Task: estimate the r²SCAN+rVV10 result for a C atom (in C8H13HfO; bonded to 3 H and C) of the adsorbed product of the step O-H* + Hf(MeCp)2Me(OMe) → O-Hf(MeCp)Me(OMe)* + MeCpH on hydroxylated monoclinic HfO2(-111), with 2.3 terminal OH and 2.3 bridging OH per nm² (coverage 0.76 per nm²) (remark: the product may have lower forms).
Answer: C–H bond length 1.09 angstrom, d(C–C) 1.49 angstrom and vertical distance above the highest heavy atom of the adsorbate-free surface 2.3 angstrom

Task: estimate the r²SCAN+rVV10 result for a C atom (in C16H42N4Zr; bonded to 3 H and C; one of 8 alike) of reacted Zr(NEt2)4 (turned into C16H42N4Zr (with H2 from the slab, on O)) on α-cristobalite SiO₂(101) slab with single (Q3) silanols at a coverage of 4.9 nm⁻² (coverage 0.61 per nm²) (remark: other products may be lower).
Answer: C–H bond length 1.09 angstrom, d(C–C) 1.52 angstrom and vertical distance above the highest heavy atom of the adsorbate-free surface 3.3 angstrom

Task: estimate the r²SCAN+rVV10 result for a C atom (in C2H5; bonded to 3 H and C) of reacted GaEt3 (split into C4H10ClGa (with Cl from the slab, with no bond to the surface) and C2H5 (on Si)) on Si(100)-(2×1), with one Cl on each dimer atom (coverage 0.85 per nm²) (remark: other products may be lower).
Answer: C–H bond length 1.09 angstrom, d(C–C) 1.52 angstrom and vertical distance above the highest heavy atom of the adsorbate-free surface 0.2 angstrom

Task: estimate the r²SCAN+rVV10 result for a C atom (bonded to 3 H and C; one of 2 alike) of intact adsorbed Ru(EtCp)2 on Ru(0001) with one hcp-bound O atom per four top-layer Ru atoms (2×2 periodicity) (coverage 0.99 per nm²).
Answer: C–H bond length 1.09 angstrom, d(C–C) 1.53 angstrom and vertical distance above the highest heavy atom of the adsorbate-free surface 3.2 angstrom